Q: What does the study of adsorption in HSE06 (starting from r²SCAN+rVV10's structures) give for the (001) surface of HfSe2Br2 (space group C2/m)?
A: The HSE06-calculated hydrogen adsorption energy ΔE_H is 1.06 eV.

Task: estimate the the study of adsorption in HSE06 (starting from r²SCAN's structures) result for the (100) face of Mo4 O15 Y2 (space group P2_1/c).
Answer: HSE06-calculated hydrogen adsorption energy ΔE_H -0.13 eV

Task: estimate the the study of adsorption in HSE06 (starting from r²SCAN's structures) result for the (211) surface of Nb2C (space group Pnma).
Answer: HSE06-calculated hydrogen adsorption energy ΔE_H -1.486 eV

Q: What does the study of adsorption in HSE06 (starting from r²SCAN's structures) give for the (110) face of Hf1 N2 Ti1 (space group P4/mmm)?
A: The HSE06-calculated hydrogen adsorption energy ΔE_H is -0.39 eV.

Q: What does the study of adsorption in HSE06 (starting from r²SCAN's structures) give for the (110) face of Ta3 Ti1 (space group Fm-3m)?
A: The HSE06-calculated hydrogen adsorption energy ΔE_H is -1.18 eV.

Task: estimate the the study of adsorption in HSE06 (starting from r²SCAN's structures) result for the (001) face of Ag1 As2 O8 Sr2 (space group C2/m).
Answer: HSE06-calculated hydrogen adsorption energy ΔE_H -1.82 eV

Q: What does the study of adsorption in HSE06 (starting from r²SCAN's structures) give for the (10-10) face of In1 Mo3 Se3 (space group P6_3/m) (remark: at this coverage)?
A: The HSE06-calculated hydrogen adsorption energy ΔE_H is 0.88 eV, the OH adsorption energy (HSE06) is 0.055 eV and the ΔE_ads(H) − ΔE_ads(OH) (HSE06) is 0.83 eV.

Task: estimate the the study of adsorption in HSE06 (starting from r²SCAN's structures) result for the (10-10) surface of InHf3N2 (space group P63/mmc).
Answer: HSE06-calculated hydrogen adsorption energy ΔE_H -0.754 eV